DFT results

| Formula | Symmetry | Case | Method | Remark | Defect formation energy [eV] |
|---|---|---|---|---|---|
| ZrNb5N6 | R32 | v_N⁰, 48-atom cell, from the pure elements | r2SCAN+D3(BJ)-ATM+SOC | doubtful: it includes the strain energy of another functional's geometry | 3.26 |
| K4RuN6O12 | R-3 | v_K⁰ (site 1 of 2), 46-atom cell, from the pure elements | revTPSS | doubtful: it includes the strain energy of another functional's geometry | 4.66 |
| Bi3SbSTe5 | Cm | v_Te⁰ (site 3 of 5), 30-atom cell, from the pure elements | HSE06+D3(BJ) | doubtful: it includes the strain energy of another functional's geometry | 2.33 |
| In5Ga2P3As4 | Cm | v_In⁰ (site 2 of 5), 42-atom cell, from the pure elements | r2SCAN+D3(BJ)-ATM | doubtful: it includes the strain energy of another functional's geometry | 3.78 |
| ScHfTaO6 | P42nm | v_Ta⁰, 36-atom cell, from the pure elements | MACE-MPA-0 (machine-learned potential) | doubtful | 17.66 |
| Hf4O | R-3 | N_i⁰, 30-atom cell, O-rich | TM | doubtful: it includes the strain energy of another functional's geometry | -3.95 |
| Pb6SSeTe4 | P1 | Pb_Te⁰ (site 4 of 4), 36-atom cell, from the pure elements | SevenNet-l3i5 (machine-learned potential) | - | 1.61 |
| Mg7In2Ga | P3m1 | v_Mg⁰ (next to 4 In and 6 Mg), 70-atom cell, from the pure elements | PET-MAD-S 1.6 (machine-learned potential) | - | 0.82 |
| Ir3B2 | Fdd2 | N_i⁰, 30-atom cell, B-rich | PET-OMAD-S (machine-learned potential) | - | 3.16 |
| Sn2Si5C2Ge5 | P1 | Ge_Sn⁰ (next to 4 Ge), 28-atom cell, from the pure elements | r2SCAN+rVV10 | - | -0.60 |
| La2Rh3Co2B4 | Fmmm | v_La⁰, 33-atom cell, from the pure elements | r2SCAN | - | 2.82 |
| Sn2GeSi | P-3m1 | v_Ge⁰, 32-atom cell, from the pure elements | PET-OMat-S (machine-learned potential) | - | 0.09 |
| Pd2P | P31m | H_i⁰, 27-atom cell, P-rich | MACE-MPA-0 (machine-learned potential) | - | 0.52 |
| spinel CdIn2O4 | - | Na_i⁰, 28-atom cell, from the pure elements | r2SCAN | doubtful: it includes the strain energy of another functional's geometry | 0.59 |
| Pd5Bi2 | P-1 | v_Pd⁰ (site 3 of 4), 28-atom cell, Bi-rich | HSE06 | doubtful: it includes the strain energy of another functional's geometry | 0.08 |
| VOF3 | - | Va_O⁰ in a sheet, 40-atom cell, from the pure elements | PBEsol | - | 2.92 |
| GeSi7 | P-4m2 | v_Ge⁰, 64-atom cell, Ge-rich | HSE06 | doubtful: it includes the strain energy of another functional's geometry | 4.16 |
| HgMnF6 | R-3 | neutral F interstitial, 32-atom cell, from the pure elements | PBEsol | - | 1.00 |
| HfSn3O8 | P2 | H_i⁰, 24-atom cell, from the pure elements | SevenNet-0 (machine-learned potential) | - | 0.56 |
| Ca2Ni4InSi3 | P-4m2 | v_Si⁰ (4-fold site), 30-atom cell, from the pure elements | AM05 | doubtful: it includes the strain energy of another functional's geometry | 1.81 |
| In4Sn5 | I4/mmm | v_In⁰, 27-atom cell, In-rich | PET-OMat-S (machine-learned potential) | - | 0.37 |
| Ga4Al4P7As | P1 | H_i⁰, 32-atom cell, from the pure elements | r2SCAN | - | 2.02 |
| Fe3Co4Pt2Ni | P4mm | Pt_Fe⁰ (site 2 of 3), 40-atom cell, from the pure elements | r2SCAN | - | 0.50 |
| MnSbTe | - | Te_Sb⁰ in a sheet, 36-atom cell, from the pure elements | HSE06 | doubtful: it includes the strain energy of another functional's geometry | -0.31 |
| SnSi4 | Cm | neutral Si interstitial, 30-atom cell, Sn-rich | LDA | doubtful: it includes the strain energy of another functional's geometry | 2.42 |
| YPd4Zn8 | C2/m | v_Zn⁰ (site 2 of 4), 26-atom cell, from the pure elements | r2SCAN+rVV10 | - | 1.05 |
| Sr5Ga2Al3Sn | P-6m2 | neutral Ga-on-Al antisite, 33-atom cell, from the pure elements | r2SCAN | - | -0.19 |
| Ba2YB2O6Cl | P21/m | v_O⁰ (site 3 of 4), 48-atom cell, from the pure elements | MACE-MPA-0+D3(BJ) (machine-learned potential) | - | 6.17 |
| HfAlC2 | P4/mmm | v_Hf⁰, 32-atom cell, from the pure elements | PET-OMAD-S (machine-learned potential) | - | 9.04 |
| Ba9Ge4O | C2/m | v_Ge⁰, 28-atom cell, from the pure elements | r2SCAN | - | 2.44 |
| AcCuTeO6 | P312 | Ac_i⁰, 27-atom cell, from the pure elements | PBEsol | doubtful: two programs disagree under PBEsol | -4.90 |
| Cr3Si-type Nb3Sb | - | Sb_Nb⁰, 32-atom cell, Sb-rich | optB88-vdW | doubtful: it includes the strain energy of another functional's geometry | 2.40 |